{"compound": "N on O's site near the interface of amorphous HfO2 on amorphous InGaZn4O7", "system": "5.5 Å into the amorphous HfO2 from interface 2, at a site bonded to 4 Hf", "method": "hybrid DFT (HSE06)", "remark": "one site in one model; a metastable level; this method missed its lab check", "E(0/-1) − EV, with EV of amorphous InGaZn4O7 [eV]": 1.58, "conduction band minimum of amorphous InGaZn4O7 minus the (0/-1) charge transition level [eV]": 0.90, "E(0/-1) − EV, with EV of amorphous HfO2 [eV]": 1.44, "conduction band minimum of amorphous HfO2 minus the (0/-1) charge transition level [eV]": 4.12}
{"compound": "O-deficient site (V_O) with added S close to the a-Al2O3/a-InGaZn4O7 interface", "system": "0.2 Å deep in a-Al2O3, measured from interface 1", "method": "TASK", "remark": "one site in one model; a metastable level in HSE06; the passivant doesn't stay bonded at the defect; includes a wider rearrangement of the stack; the same calculation in HSE06 missed its lab check", "E(+6/+4) − EV, with EV of amorphous InGaZn4O7 [eV]": 0.91}